Calculated properties

| Formula | Space group | Method | Remark | Highest zone-center phonon [cm-1] |
|---|---|---|---|---|
| Cu$_{6}$SnWSe$_{8}$ | F$\bar{4}$3m, #216 | r2SCAN meta-GGA | without LO-TO splitting | 288 |
| OsCl$_{4}$ | Cmmm, #65 | r2SCAN+rVV10 | without LO-TO splitting | 376 |
| SrTaSbO$_{6}$ | P$\bar{3}$1c, #163 | r2SCAN meta-GGA | without LO-TO splitting | 735 |
| Na$_{3}$Ga(HPO$_{4}$)(PO$_{4}$)(OH) | C2/m, #12 | r2SCAN meta-GGA | without LO-TO splitting | 3759 |
| Ca$_{3}$Ni$_{7}$B$_{2}$ | R$\bar{3}$m, #166 | r2SCAN meta-GGA | without LO-TO splitting | 618 |
| HfPtSn | F$\bar{4}$3m, #216 | r2SCAN meta-GGA | without LO-TO splitting | 171 |
| BiOF | Pnma | r2SCAN+rVV10 | without LO-TO splitting | 516 |
| TiV$_{2}$O$_{7}$ | Pa$\bar{3}$, #205 | r2SCAN meta-GGA | without LO-TO splitting | 1049 |